First-principles data

Compound	Space group	Case	Functional	Remark	Result
hexagonal Ti6NiS2	P-62m, hexagonal	-	vdW-DF	-	electronic density of states near the Fermi level (within about 0.2 eV) 0.561 states/eV per atom
LuAuPd4	F-43m	-	HSE	-	electronic density of states near the Fermi level (within about 0.2 eV) 0.442 states/eV per atom
tetragonal HfFeBC	P4/nmm, tetragonal	-	GAM	not the ground state	electronic density of states near the Fermi level (within about 0.2 eV) 0.439 states/eV per atom; spin polarization P close to the Fermi level -4.21 %; maximum site-projected spin moment 1.954 Bohr magnetons
Ti2Fe3Al	P4/mmm	+2% uniaxial strain along [001]	GGA-PBEsol	-	electronic density of states near the Fermi level (within about 0.2 eV) 0.966 states/eV per atom; E_strained − E_unstrained 4.183 meV/atom; uniaxial tensile stress (negative in compression) 5.837 GPa